First-principles data

CaLa (P4/nmm) / PBEsol / calculated band-gap energy 0.00 eV
zirconium fluoride ZrF4 (Fddd), on the lattice of PtF4 / PBEsol / calculated band-gap energy 5.57 eV
Pt5Tl (Cmmm) / PBEsol+SOC / calculated band-gap energy 0.00 eV
hafnium nitride Hf4N3 (I4/mmm) / HSE06 / calculated band-gap energy 0.00 eV
LiK2BiF6 (R-3) / HSE06 / calculated band-gap energy 6.21 eV
intermetallic LaYBi2 (R-3m), -0.5% biaxial strain in the (10-10) plane / PBEsol / calculated band-gap energy 0.00 eV
intermetallic Zr3Cu2NiGa3 (P-62m) / r2SCAN / calculated band-gap energy 0.00 eV
In2AlGaS2Se2 (Pm) / HSE06+D3 / calculated band-gap energy 2.00 eV
BaSr5O2S4 (Cm) / HSE06 / calculated band-gap energy 3.38 eV
RaTiO3 (Pm-3m), on the lattice of RaHfO3 / DD-r²SCANH / calculated band-gap energy 2.97 eV
Be2SnSiAs4 (I-4), +1.6% biaxial strain in the (110) plane / HSE06 / calculated band-gap energy 1.21 eV
tin germanide SnGe5 (P6_3mc) / HSE06 / calculated band-gap energy 0.00 eV
PbSnTeSe (P21/m) / HSE06 / calculated band-gap energy 0.59 eV
intermetallic Cs4Cu3Ag (Pmm2), -1% biaxial strain in the (001) plane / r2SCAN / calculated band-gap energy 0.00 eV
K3TaSeTe3 (R3m), +1.6% uniaxial strain along [1-100] / PBEsol / calculated band-gap energy 1.26 eV
orthorhombic tridymite (SiO2) (C222_1), at 4.5 GPa / r2SCAN / calculated band-gap energy 6.61 eV [experiment: SiO2 (phase not stated) at ambient pressure: band gap 9.0 eV (indirect)]